DFT results

HoMn12 in I-4m2
functional: r²SCAN
total magnetic moment without the 4f contribution: 0.00 μB per formula unit

Zr3Zn2Al4 in C2/m
functional: r²SCAN
zinc electric field gradient (Vzz): 2.92 ×10²¹ V/m²
Zn-site field-gradient asymmetry parameter: 0.03
magnitude of the Zn quadrupole coupling constant: 8.60 MHz
highest Zn NQR frequency: 2.58 MHz

Gd1 H1 I1 in R-3m
functional: r2SCAN+rVV10
mean atomic volume: 23.8 A^3/atom

Cu3 Eu1 O8 Pb2 Sr2 in P4/mmm
functional: r²SCAN
magnetization M: 0.00 Bohr magnetons per atom

potassium copper chloride K2Cu2Cl7 in P-1
functional: r2SCAN+rVV10 shifted to the HSE06 gap
refractive index n at 51° from [100] (λ = 589 nm): 1.03
principal index of refraction at λ = 589 nm with vibration direction 34° from c: 1.77
refractive index n at 43° from [100] (λ = 589 nm): 1.66

Ag1 As1 Cs2 Se4 in P-1
functional: r2SCAN+rVV10
Cs 5p orbital occupancy per atom: 6.0
cesium 5p band centre (filled states only, valence band top at zero): -8.06 eV
Ag 4d orbital occupancy per atom: 9.8
silver 4d band centre (filled states only, valence band top at zero): -3.03 eV
As 4s orbital occupancy per atom: 1.5
arsenic 4s band centre (filled states only, valence band top at zero): -12.36 eV

Hf-Cu-Sn compound Hf3Cu4Sn4 in I-42m
functional: r²SCAN
DOS at the Fermi level (SOC included): 0.04 per eV per atom

Ni-Cu compound NiCu in Fd-3m
functional: r²SCAN
saturation magnetization: 0.23 T
spin polarisation at the Fermi level: -65 %

potassium strontium cadmium sulfide K2SrCd2S4 in C2/m
functional: r2SCAN+rVV10
formation energy per atom: -1.37 eV/atom

KGa2VO6 in C2/c
functional: r2SCAN shifted to the HSE06 gap
refractive index n (λ → ∞): 1.82
high-frequency relative permittivity: 3.33
refractive index at 589 nm: 1.87
long-wavelength birefringence: 0.014
double refraction for 589 nm light: 0.012
Abbe's number: 28

SrPd2As2 in P4/mmm
functional: r²SCAN
L* value: 72
a*: -2
b* value: 7
chroma (C*ab): 7

Hf-Pd-Zn compound Hf2Pd2Zn3 in C2/m
functional: r²SCAN
L* value: 78
a*: 3
b* value: 5
chroma (C*ab): 6

Mg-Pt compound Mg2Pt in Pnma
functional: r²SCAN
Pt 5d orbital occupancy per atom: 9.6
centroid of the occupied Pt 5d PDOS (EF = 0): -3.28 eV

Cl7 Se1 Zr3 in P3m1
functional: r2SCAN+rVV10
magnetization M: 0.00 Bohr magnetons per atom

yttrium copper tin sulfide YCuSnS3 in Cmcm
functional: r2SCAN shifted to the HSE06 gap
refractive index n (λ → ∞): 2.98
high-frequency relative permittivity: 8.87
refractive index at 589 nm: 3.35
long-wavelength birefringence: 0.199
double refraction for 589 nm light: 0.269
direct optical absorption onset E_onset at 1 μm⁻¹: 2.44 eV

thorium osmium rhodium telluride Th4OsRhTe2 in P2/m
functional: r2SCAN+rVV10
Rh 4d orbital occupancy per atom: 8.2
centroid of the occupied Rh 4d PDOS (EF = 0): -3.25 eV
Te 5s orbital occupancy per atom: 1.6
centroid of the occupied Te 5s PDOS (EF = 0): -11.86 eV
Te 5p orbital occupancy per atom: 4.4
centroid of the occupied Te 5p PDOS (EF = 0): -3.56 eV

barium magnesium zinc fluoride BaMgZn2F8 in P-1
functional: r²SCAN
effective mass of electrons at an angle of 23° to the crystallographic b axis: 0.53 m0
electron effective mass at 11° from [1−1−1]: 0.57 m0
electron effective mass at 23° from [101]: 0.59 m0

MgNbPtCu in F-43m
functional: r²SCAN
L* value: 80
a*: 4
b* value: 8
chroma (C*ab): 9

C18H10BrFNNiS10 in P1
functional: HSE
calculated energy gap: 0.83 eV

C15H16BrNO4 in P2_1
functional: r2SCAN+rVV10
electron DOS effective mass: 2.7 m0
conduction-band effective DOS at room temperature: 1.1e+20 cm⁻³
energy distance from the lowest conduction band to the next: 0.00 eV
valence-band hole effective mass: 12 m0
m*_DOS,h: 7.4 m0
hole effective density of states (Nv) at room temperature: 5.1e+20 cm⁻³

silver copper sulfide AgCuS in Pnma
functional: r²SCAN
Ag 4d orbital occupancy per atom: 9.8
silver 4d band centre (filled states only, valence band top at zero): -4.70 eV
Cu 3d orbital occupancy per atom: 9.7
copper 3d band centre (filled states only, valence band top at zero): -2.64 eV
S 3p orbital occupancy per atom: 4.9
sulfur 3p band centre (filled states only, valence band top at zero): -4.58 eV

As1 Ca2 O7 V1 in Cm
functional: HSE
calculated minimum direct band gap: 5.38 eV
bandgap calculated with spin–orbit coupling (SOC): 5.28 eV

Ba2 Ge1 O6 Zr1 in Fm-3m
functional: r²SCAN
inverse volume compressibility: 175 GPa

Pd-Cu-Al compound Pd4CuAl in Cmmm
functional: r²SCAN
Pd 4d orbital occupancy per atom: 9.4
centroid of the occupied Pd 4d PDOS (EF = 0): -2.84 eV
Cu 3d orbital occupancy per atom: 9.7
centroid of the occupied Cu 3d PDOS (EF = 0): -2.43 eV
Al 3p orbital occupancy per atom: 2.0
centroid of the occupied Al 3p PDOS (EF = 0): -4.18 eV

Sr-La-Mg-Ru compound SrLaMg2Ru in P4/mmm
functional: r²SCAN
mean Bader charge on strontium atoms: 1.14 e
mean Bader charge on lanthanum atoms: 0.83 e
mean Bader charge on magnesium atoms: 0.83 e
mean Bader charge on ruthenium atoms: -3.64 e

calcium silver silicide Ca2AgSi3 in Fddd
functional: r²SCAN
abs. cross section per particle volume (small sphere in water, 400–700 nm): 9.8 μm²/μm³
abs. cross section per particle volume (small sphere in water, 700–1350 nm): 5.8 μm²/μm³

Sr2Pt5Ge4 in Fmmm
functional: r²SCAN
Sr-4d N(EF) per eV per Sr atom: 0.34
Pt-5d N(EF) per eV per Pt atom: 0.35
Ge-4s N(EF) per eV per Ge atom: 0.048
Ge-4p N(EF) per eV per Ge atom: 0.45

sodium copper sulfide Na3Cu4S4 in Pbam
functional: r²SCAN
spectral width of the indefinite-permittivity range: 0.82 eV
average interband ε₂ between 800 and 2500 nm: 3.1

cadmium platinum fluoride CdPtF6 in R-3
functional: r2SCAN + spin-orbit coupling
spin-orbit-induced spin splitting in the valence band: 0.00 meV
spin-splitting coefficient αVB: 0.00 eV Å
spin splitting ΔCB: 0.00 meV
linear spin-splitting coefficient of the conduction band: 0.00 eV Å

ordered Ba0.75Sr0.25Cu in P3m1
functional: r2SCAN+rVV10
formation energy per atom: -0.02 eV/atom

β-V2O(PO4) in I4_1/amd
functional: r2SCAN+U
volume dependence of the magnetic moment, ∂ln m/∂ln V: 0.10
inverse volume compressibility: 173 GPa

Sb1 Se2 Y3 in Immm
functional: r2SCAN+rVV10
Y 4d orbital occupancy per atom: 2.1
Sb 5s orbital occupancy per atom: 1.5
centroid of the occupied Sb 5s PDOS (EF = 0): -10.26 eV
Sb 5p orbital occupancy per atom: 3.9
centroid of the occupied Sb 5p PDOS (EF = 0): -3.23 eV
Se 4p orbital occupancy per atom: 4.6